First-principles data

We ran r2SCAN on CaLaRh₂ [P4/mmm, No. 123] and found that its ΔHf is -0.53 eV per atom.
We ran r²SCAN+rVV10 on C17H13AgClN3S [P-1] and found that its minimum C–H interatomic distance is 1.08 Å, its minimum C–N interatomic distance is 1.29 Å, its C–C nearest-neighbor distance is 1.35 Å, its minimum C–S interatomic distance is 1.74 Å, its minimum Ag–C interatomic distance is 2.07 Å and its minimum Ag–Cl interatomic distance is 2.39 Å.
When C₇H₆ClFN₂S [P1̄, No. 2] is calculated with r²SCAN+rVV10 shifted to the HSE06 gap, the long-wavelength index of refraction is 1.82, the ion-clamped dielectric constant is 3.32, the refractive index at 589 nm is 1.87, the static electronic birefringence is 0.360, the birefringence (λ = 589 nm) is 0.408 and the νd is 21.
We ran r2SCAN on Ba2LuBiO6 [R-3] and found that its modulus of the lutetium nuclear quadrupole coupling e²Qq/h is 133 MHz, its highest nuclear quadrupole resonance frequency of lutetium is 28.5 MHz, its main component Vzz of the EFG tensor at Bi is 0.67 ×10²¹ V/m², its η of the EFG at Bi is 0.00, its modulus of the bismuth nuclear quadrupole coupling e²Qq/h is 6.81 MHz and its highest nuclear quadrupole resonance frequency of bismuth is 1.14 MHz.